| formula | functional | result |
|---|---|---|
| Pd3Te2(110) covered by PdCoO2(01-12) | r2SCAN+rVV10 | W_sep 1.26 J m⁻²; smallest cross-interface atomic separation 2.12 Å; contact potential difference 0.05 eV |
| CoSb3(110) covered by Ir(110) | r2SCAN+rVV10 | smallest cross-interface atomic separation 2.48 Å; interface dipole potential 0.95 eV |